| formula | space group | case | theory | remark | result |
|---|---|---|---|---|---|
| tetragonal La2MgO4 | I4/mmm, No. 139 | - | rSCAN | doubtful: it includes the strain energy of another functional's geometry | formation energy -3.52 eV per atom |
| orthorhombic WTa | Cmmm, No. 65 | (001) plane strained biaxially by +2.4% | GGA-PBEsol | - | lowest optical phonon at the zone centre (negative if imaginary) 146.3 cm⁻¹ |
| PbCrSi | C2 | - | LDA | doubtful: it includes the strain energy of another functional's geometry | formation energy 0.36 eV per atom |
| monoclinic Ni3Fe3P2 | C2, No. 5 | - | GGA-PBE | - | largest spin moment on one atom 2.330 μB |
| rhombohedral Zn5Ge | R32, No. 155 | +2.25% equibiaxial strain in (0001), other strain components zero | PET-OMat-S (machine-learned potential) | doubtful: it relaxed to a cell whose proportions differ from the given one's by over 8% | energy relative to the unstrained cell 7.502 meV/atom; mean in-plane stress, positive in tension 3.004 GPa |
| wurtzite aluminum arsenide | P6_3mc, No. 186 | - | rSCAN | - | lowest optical phonon at the zone centre (negative if imaginary) 77.00 cm⁻¹ |
| rhombohedral GaScN2 | R-3m, No. 166 | (0001) plane strained biaxially by -0.5% | PET-OMat-S (machine-learned potential) | - | volume 10.6 Å³ per atom |
| trigonal Zn2CaP2 | P-3m1, No. 164 | (11-20) plane strained biaxially by +1.5% | GLLB-SC | - | hole mass (harmonic mean over directions) 0.259 m_e |